Calculated properties

## trigonal La₂O₃(0001) covered by LaBi(100)
r²SCAN+rVV10 results
remark: this method failed a lab check: work of separation
work of separation: 1.19 J/m²

## Ce(111) bonded to Y-terminated aluminium diboride-type YB₂(11−21)
r²SCAN+rVV10 results
work of separation: 2.10 J/m²
work of adhesion (at most twice the metal's surface energy): 2.10 J/m²
contact angle: 63 degrees
spacing: 2.17 Å

## HfN(100) covered by ThGe(100)
r²SCAN+rVV10 results
work of separation: 1.70 J/m²
shortest distance across: 2.73 Å
contact potential: 1.72 eV

## Al(001) bonded to Al-terminated aluminium diboride-type AlB₂(10−14)
r²SCAN+rVV10 results
work of separation: 1.97 J/m²
work of adhesion (at most twice the metal's surface energy): 1.97 J/m²
contact angle: 50 degrees
spacing: 1.63 Å